Calculated properties

Formula	System	Theory	Remark	Result
m-Hf$_{0.5}$Zr$_{0.5}$O$_{2}$ (110) slab in vacuum (P21/c, 12 cation layers)	Hf planes alternating with Zr planes, no capping or adsorbates	r²SCAN+rVV10	not checked against measurements	interlayer separation Δz between cation planes 7 and 8 (plane 1 on the higher-vacuum-level side) 1.495 Å; interlayer separation Δz between cation planes 8 and 9 (plane 1 on the higher-vacuum-level side) 2.143 Å; interlayer separation Δz between cation planes 9 and 10 (plane 1 on the higher-vacuum-level side) 1.447 Å; interlayer separation Δz between cation planes 10 and 11 (plane 1 on the higher-vacuum-level side) 2.257 Å; interlayer separation Δz between cation planes 11 and 12 (plane 1 on the higher-vacuum-level side) 1.272 Å
substrate-free ZrO$_{2}$ film with a thickness of 8 cation layers, cut parallel to the (101) plane of the polar Pca21 crystal	polarized along c, with F⁻ adsorbates on the positive surface and fluorine substituted for oxygen on the negative, each at a coverage of 2 per 37 Å²	r²SCAN+rVV10	not checked against measurements	cation layer 7–8 spacing (numbering from the +P face) 1.689 Å
substrate-free HfO$_{2}$ film with a thickness of 8 cation layers, cut parallel to the (011) plane of the polar Pca21 crystal	biaxially strained by -1.5%, bare surfaces, polar axis [001], surface polarity assigned as cut	r²SCAN+rVV10	not checked against measurements; the film left that phase as it relaxed, and what it became depends on the search	cation layer 7–8 spacing (numbering from the +P face) 1.176 Å